TaIr2 (Cmmm)
functional: r2SCAN
mean atomic volume: 15.2 Å3/atom

BaCaW2O8 (C2/m)
functional: HSE06
mean atomic volume: 19.3 Å3/atom